Computed values

Mg4GeSe3S2 (space group Cm, No. 8) | hybrid DFT (HSE06) | ΔE_f: -1.18 eV atom⁻¹
rubidium silver oxide (RbAgO2) (space group Pmmm, No. 47) | SCAN | ΔE_f: -0.83 eV atom⁻¹
CaMg2Al2 (space group I4/mmm) | PET-OMat-S (machine-learned potential) | ΔE_f: -0.11 eV atom⁻¹
ZnGeO3 ilmenite | DFT (r2SCAN) | ΔE_f: -1.79 eV atom⁻¹
AuAlSe2 (space group Pccm) | r2SCAN+rVV10+SOC | ΔE_f: -0.61 eV atom⁻¹
ZrPt2Zn intermetallic (space group P4/mmm, No. 123) | DFT (r2SCAN) | ΔE_f: -0.77 eV atom⁻¹
CaZn2PBr3 (space group Pm) | DFT (r2SCAN) | ΔE_f: -1.20 eV atom⁻¹
molybdenum iron cobalt silicide (MoFeCoSi) (space group F-43m, No. 216) | RPA@PBEsol (remark: doubtful: it includes the strain energy of another functional's geometry) | ΔE_f: -0.07 eV atom⁻¹
T′-La2CuO4 | DFT (LDA) (remark: doubtful: it includes the strain energy of another functional's geometry) | ΔE_f: -2.94 eV atom⁻¹
H5NBr2 (space group Imm2, No. 44) | RPA@r2SCAN | ΔE_f: -0.47 eV atom⁻¹
HgB2C8N8 (space group P-3m1, No. 164) | DFT (LDA) | ΔE_f: 0.37 eV atom⁻¹
hafnium molybdenum silicide (HfMoSi) (space group P-62m, No. 189) | hybrid DFT (HSE06) | ΔE_f: -0.67 eV atom⁻¹
SrCu2Sn2 intermetallic (space group C2/m, No. 12) | DFT (r2SCAN) | ΔE_f: -0.38 eV atom⁻¹
TaPtCu4 intermetallic (space group F-43m, No. 216) | hybrid DFT (HSE06) | ΔE_f: -0.18 eV atom⁻¹
PdAg3 (space group I4/mmm) | PET-OMat-S (machine-learned potential) | ΔE_f: -0.07 eV atom⁻¹
Zr2S (space group P-3m1) | DFT-PBEsol | ΔE_f: -1.19 eV atom⁻¹